First-principles data

[rev-vdW-DF2] BaCa (Pmmn), on the lattice of BaSr: DOS near EF (about ±0.2 eV) = 1.456 states/eV per atom, Fermi-surface average of vF = 2.156 10⁵ m/s
[PBEsol] CuInSiTe₄ (I4̄): Debye temperature ΘD from the average sound velocity = 183.1 K
[r²SCAN] YSc₃S₈ (P1): conduction-band effective mass = 0.49 m0
[MGGAC] RbAuClF2 (C2/m) (remark: doubtful): conduction-band effective mass = 5.25 m0